First-principles data

r2SCAN meta-GGA gives a hydroxyl's O at interstitial H (charge +1) in non-crystalline In-Ga oxide of metal composition In:Ga = 1:5 (remark: such values missed their lab check; a learned potential made the glass; some sites include a lasting rearrangement of the glass) an average absolute ¹⁷O quadrupole coupling constant C_Q for 8 sites of 6.23 MHz, a min abs(C_Q) of ¹⁷O over 8 sites of 4.92 MHz, a maximum absolute nuclear quadrupole coupling constant C_Q of oxygen-17 among 8 sites of 7.42 MHz, a 1σ variation over 8 sites in the unsigned ¹⁷O NMR quadrupolar coupling C_Q of 1.00 MHz, a size of the quadrupole coupling C_Q of ¹⁷O (mean over the 4 sites where it's bonded to 2 Ga) of 6.72 MHz and a ¹⁷O NMR quadrupolar coupling magnitude abs(C_Q), averaged over the 3 sites with 1 O–In and 1 O–Ga bonds each of 5.90 MHz.
LAK on r²SCAN geometries predicts that the O atom (of those within 4 Å) whose 1s level changes most at interstitial H (charge -1) in amorphous oxide with a metal composition of In:Ga:Zn = 2:1:1 (remark: such values missed their lab check; a learned potential made the glass; some sites include a lasting rearrangement of the glass; most sites probably have a lower form) has a ¹⁷O NMR quadrupolar coupling magnitude abs(C_Q), averaged over the 3 sites with 2 O–In and 2 O–Zn bonds each of 2.75 MHz and a size of the quadrupole coupling C_Q of ¹⁷O (mean over the 3 sites where it's bonded to 1 In, 1 Ga and 1 Zn) of 4.07 MHz.